Simulation summary

Formula & Symmetry & Method & Remark & ΔE$_{mix}$ vs. Cmcm SrLaVO$_{4}$ and Cmcm BaLaVO$_{4}$ [meV/atom] \\
\hline
BaSrLa$_{2}$V$_{2}$O$_{8}$ & Amm2 & PBEsol & doubtful: the cell and its end members may not have kept one structure & 3.593 \\